- MoGeSi (I4mm): r2SCAN meta-GGA net magnetic moment 0.00 μB per atom
- palladium boride Pd4B (C2/c), (001) surface plane: the study of adsorption in the RPA (on RPBE's orbitals and structures) energy of CO on one atom less that at its best other site, in the RPA 0.28 eV